{"compound": "CoPdSi4", "space_group": "P4/mmm", "method": "LDA", "energy of formation [eV per atom]": -0.5}
{"compound": "ZrMn2", "space_group": "Fd-3m", "method": "WC", "density of states within about 0.2 eV of the Fermi level [states/eV per atom]": 1.112, "spin polarisation near the Fermi level [%]": 47.49, "largest spin moment on one atom [μB]": 0.980}
{"compound": "MgCd2SSe2", "space_group": "Cm", "method": "r²SCAN", "calculated smallest direct gap [eV]": 1.838}
{"compound": "U2PN2", "space_group": "I4/mmm", "method": "PBEsol", "energy of formation [eV per atom]": -1.3}
{"compound": "FeRh2Ag", "space_group": "P4/mmm", "method": "SevenNet-0 (machine-learned potential)", "remark": "not the ground state; doubtful: it relaxed to a cell whose proportions differ from the given one's by over 8%; without LO-TO splitting", "top optical phonon [cm⁻¹]": 226}
{"compound": "ordered Ga0.125Al0.875P0.25As0.75", "space_group": "Pm", "method": "HSE06", "calculated smallest direct gap [eV]": 2.113}
{"compound": "B2PAs", "space_group": "I-42d", "system": "uniaxial [001] strain of -0.8%", "method": "r²SCAN+rVV10", "volume [Å³ per atom]": 13}
{"compound": "Ca2FeIr4Ge3", "space_group": "P-4m2", "method": "PET-OMat-S (machine-learned potential)", "shear modulus (Hill average) [GPa]": 45.51, "Young's modulus (Hill average) [GPa]": 122.8, "elastic constant C11 [GPa]": 179.6, "elastic constant C12 [GPa]": 101.9, "elastic constant C13 [GPa]": 116.2, "elastic constant C33 [GPa]": 204.6}
{"compound": "In2Zn2O5", "space_group": "P-3m1", "method": "r²SCAN+rVV10", "mean electron mass [electron masses]": 0.22}
{"compound": "FeNi5Al", "space_group": "P4/mmm", "method": "PBEsol", "remark": "not the ground state", "net moment [μB per atom]": 0.0}
{"compound": "CuAl6", "space_group": "C2/m", "system": "at 15 GPa", "method": "PET-OMat-S (machine-learned potential)", "volume [Å³ per atom]": 14}
{"compound": "AgCr4MnSe8", "space_group": "F-43m", "method": "PBEsol", "volume [Å³ per atom]": 21}